{"compound": "near-interface N_O in an a-SiO2/a-InGaZnO4 stack", "system": "at a depth of 1.3 Å in amorphous InGaZnO4 from interface 1", "method": "TASK", "remark": "one site in one model; one charge is only metastable; includes a wider rearrangement of the stack; a lower state of another sort isn't counted; an unsure charge correction; its depth differs with its charge; the same calculation in HSE06 missed its lab check", "(+6/+5) charge transition level above the VBM of amorphous InGaZnO4 [eV]": -2.55}